Calculated properties

Calculations on K3Zn4InF12 (Im-3m, no. 229) with r²SCAN+rVV10 yield a heat of formation of -2.72 eV atom⁻¹.

With r²SCAN+U, we obtain for Co7MnAu8O16 (C2/m) a heat of formation of -0.91 eV atom⁻¹.

In the lab, Al4O2(BO4)(BO3) (phase not stated) shows a formation enthalpy of -1121.1 kcal/mol, or -3.241 eV/atom (298 K). With r²SCAN+rVV10, we obtain for Al4O2(BO4)(BO3) (Cmc2_1, no. 36) a heat of formation of -3.10 eV atom⁻¹.

With r²SCAN, we obtain for TaWReC2N (Amm2, no. 38) a heat of formation of -0.43 eV atom⁻¹.

With r²SCAN+rVV10, we obtain for CsRbCd2BrCl5 (Pmc2_1, no. 26) a heat of formation of -1.76 eV atom⁻¹.

Calculations on K2TlIn9Ga6O24 (C2/m, no. 12) with r²SCAN yield a heat of formation of -1.88 eV atom⁻¹.

Calculations on Ni2Cu2Zn3Sn (R-3m) with HSE06 yield a heat of formation of -0.17 eV atom⁻¹.

With r²SCAN+U, we obtain for Cs9K3Mn2W4O24 (P-3m1, no. 164) a heat of formation of -2.11 eV atom⁻¹.